DFT results

At the r²SCAN+D3(BJ) level, ZrTiSnS6 (P1) shows an average electron effective mass of 0.73 m_0.

At the HSE level, AgHg2GaSe4 (I-42m) shows an average electron effective mass of 0.05 m_0.

At the r²SCAN level, Cs2Mg2KTlTe4 (Cm) shows an average electron effective mass of 0.70 m_0.

According to GGA-PBEsol, Pb3Te2Br2 (P-1) has an average electron effective mass of 0.22 m_0.

According to HSE, Ag2PdF4 (P21/c) has an average electron effective mass of 0.63 m_0.

At the HISS level, FrAgSnCl5F (P1) shows an average electron effective mass of 0.73 m_0.

According to GGA-PBEsol, ordered CdTe0.5Se0.5 (Pmc21) has an average electron effective mass of 0.05 m_0.

According to r²SCAN+rVV10, SnGeO3 (R-3) (remark: doubtful: differences from other cells or methods may come from unequal k-meshes, smearings or other settings) has an average electron effective mass of 0.88 m_0.

At the GGA-PBEsol level, SnSi2N4 (P21/m) shows an average electron effective mass of 0.40 m_0.

At the GGA-PBEsol level, Na4AgI5 (R-3m) shows an average electron effective mass of 0.26 m_0.

At the GGA-PBEsol level, Ca3MgNb2N6 (P1) shows an average electron effective mass of 0.69 m_0.

According to rev-vdW-DF2, an isolated sheet of ordered In0.25Ga0.75Te0.5Se0.5 (Cm) (2 layers thick) has an average electron effective mass of 0.13 m_0.

At the r²SCAN+D3(BJ) level, Ge3As2P (C2/m) (remark: doubtful) shows an average electron effective mass of 0.40 m_0.

According to GGA-PBEsol, BeCd2HgTe4 (I-42m) has an average electron effective mass of 0.07 m_0.

According to r²SCAN, ordered Zn0.2Cd0.8Se0.2S0.2Te0.6 (Cm) has an average electron effective mass of 0.10 m_0.

According to r²SCAN, CdSnPAs (I212121) has an average electron effective mass of 0.03 m_0.

According to LDA, ScInSi2O7 (C2) has an average electron effective mass of 0.53 m_0.

According to WC, an isolated sheet of Sn3Ge3S4Se8 has an average electron effective mass of 0.36 m_0.

According to mBJ, InGa2Al3Sb2P4 (P1) (remark: doubtful) has an average electron effective mass of 0.33 m_0.

At the LDA level, MgBi2F12 (P-1) shows an average electron effective mass of 0.98 m_0.

According to LDA, an isolated sheet of niobium oxide dibromide (P-1) (2 layers thick) has an average electron effective mass of 0.63 m_0.

According to HSE, In3AsSSe2 (Pmn21) has an average electron effective mass of 0.15 m_0.

At the r²SCAN+rVV10 level, an isolated sheet of CoSeBr (C2/m) (2 layers thick) shows an average electron effective mass of 0.47 m_0.

At the r²SCAN level, RbCaBrI2 (P21/m) shows an average electron effective mass of 0.76 m_0.